Calculated properties

Ag4BiF7 (space group C2/m)
functional: r²SCAN+rVV10
effective mass of electrons: 1.00 m₀

HgCrTeO6 (space group C2/c)
functional: r²SCAN
effective mass of electrons: 13.00 m₀

CoFeGe2O6 (space group C2/c)
functional: r²SCAN+U
effective mass of electrons: 0.37 m₀

PbFePtO6 (space group P-3)
functional: r²SCAN
effective mass of electrons: 0.67 m₀

CsThTe2Br (space group P2_1/m)
functional: r²SCAN+rVV10
effective mass of electrons: 0.86 m₀

C14H15BrO (space group P2_1)
functional: r²SCAN+rVV10
effective mass of electrons: 9.60 m₀

Tl6ICl5 (space group C2/m)
functional: r²SCAN+rVV10
effective mass of electrons: 0.35 m₀

Tc2O5F4 (space group P2_1/c)
functional: r²SCAN+rVV10
effective mass of electrons: 21.00 m₀

NaLiY2S4 (space group Imma)
functional: r²SCAN
effective mass of electrons: 0.52 m₀

CaAlH5 (space group P2_1/c)
functional: r²SCAN
effective mass of electrons: 0.79 m₀

SrAg2RuCl8 (space group P-1)
functional: r²SCAN+rVV10
effective mass of electrons: 5.90 m₀

PdTeSe3 (space group P-1)
functional: r²SCAN+rVV10
effective mass of electrons: 0.34 m₀

Ba4Sn3VO12 (space group I4/mmm)
functional: r²SCAN+U
effective mass of electrons: 9.60 m₀

PrTbNBr3 (space group C2/m)
functional: r²SCAN+rVV10
effective mass of electrons: 1.50 m₀

HfVCl6 (space group P-31c)
functional: r²SCAN+U+rVV10
effective mass of electrons: 6.20 m₀

TlCoCrSe3 (space group P2_1/m)
functional: r²SCAN
effective mass of electrons: 2.40 m₀

CsBiZnTe3 (space group Cmcm)
functional: r²SCAN+rVV10
effective mass of electrons: 0.13 m₀

C10H7Br3N2O (space group P-1)
functional: r²SCAN+rVV10
effective mass of electrons: 5.10 m₀

Na4CuPoO6 (space group C2/c)
functional: r²SCAN
effective mass of electrons: 0.74 m₀

LuOBr (space group R-3m)
functional: r²SCAN+rVV10
effective mass of electrons: 1.30 m₀

Ba5Y2Al2ZrO13 (space group P6_3/mmc)
functional: r²SCAN
effective mass of electrons: 1.00 m₀

UIBr6 (space group C2/m)
functional: r²SCAN+rVV10
effective mass of electrons: 2.60 m₀

KBrF2 (space group R-3m)
functional: r²SCAN
effective mass of electrons: 1.20 m₀

LiAuIn2Te4 (space group I-42m)
functional: r²SCAN+rVV10
effective mass of electrons: 0.11 m₀

YBi3O4Cl4 (space group Pmm2)
functional: r²SCAN+rVV10
effective mass of electrons: 0.35 m₀

Li3NiCr3S8 (space group R-3m)
functional: r²SCAN
effective mass of electrons: 0.63 m₀

LiPb2YTe4 (space group P2/m)
functional: r²SCAN+rVV10
effective mass of electrons: 0.59 m₀

C14H20O3 (space group P-1)
functional: r²SCAN+rVV10
effective mass of electrons: 4.10 m₀

LaGaV2O8 (space group P-3m1)
functional: r²SCAN
effective mass of electrons: 4.20 m₀

AuBrF6 (space group P2_1)
functional: r²SCAN+rVV10
effective mass of electrons: 11.00 m₀

Cs2Sc2TiSe6 (space group C2/m)
functional: r²SCAN+rVV10
effective mass of electrons: 1.50 m₀

NaVO(AsO4) (space group P2_1/c)
functional: r²SCAN+U
effective mass of electrons: 3.70 m₀